With PBEsol, we obtain for Cd2Re2O7 (space group Fd-3m) a net magnetic moment μ of 0.08 μB/atom.
Calculations on SrZrSb₂ (space group R3̄m) (with the lattice vectors of SrZrBi₂) with PBEsol yield a density of electronic states g(E) within roughly 0.2 eV on either side of the Fermi level of 0.253 states/eV per atom and a mean Fermi velocity ⟨v_F⟩ of 5.552 10⁵ m/s.